Computed values

Task: estimate the r2SCAN meta-GGA result for an O atom (neighbours Ga at 1.82 Å (which has 4 O), Zn at 1.98 Å (5 O), In at 2.14 Å (4 O); 2.4 Å from the defect) at an O vacancy (charge 0; the missing O was bonded to 1 In and 2 Ga; nearest metals Ga at 1.6 Å, In at 1.7 Å, Ga at 2.5 Å, Zn at 3.0 Å and Ga at 3.5 Å) in InGaZnO₄ in a low-density amorphous state at 5.53 g/cm³ (remark: not checked against measurements; a learned potential made the glass; with the core hole its sign may differ).
Answer: initial-state oxygen 1s core-electron binding energy minus its mean value in the film without defects -0.09 eV and initial-state chemical shift of the O 1s XPS binding energy from the same atom's defect-free value 0.40 eV